First-principles data

r²SCAN gives Ba3B19O7 (Pmn21) a shear modulus μ of 129 GPa and a modulus of elasticity of 301 GPa.
r2SCAN+U predicts that RbFeSiO4 (P63) has a maximum magnetic moment on an individual atom of 3.82 μ_B, a magnetization of 0.00 T and a min(E_non-FM) − EFM of -9 meV per magnetic atom.
r²SCAN predicts that ScAg2Sn (Fm-3m) has a magnetic moment of 0.00 μB/atom.
r²SCAN gives the (101) facet of ThWN3 (Pnma) a surface energy of 1.81 J/m^2.
spin-polarised G0W0 from HSE06 predicts that Mg6Ni3Fe2O12 (C2/m) (start: HSE06) has an E(lowest unoccupied d) − E_CBM (G₀W₀/HSE06) of 0.00 eV.
LDA predicts that V6Rh7Bi7 (R3) has a bulk modulus B0 of 145 GPa.
r²SCAN gives Fe5CoPt2 (R-3m) a bulk modulus B0 of 195 GPa.
r2SCAN+rVV10 predicts that Mg2(CH2O2N)(BO3) (P21) has a shear modulus μ of 14 GPa and a modulus of elasticity of 35 GPa.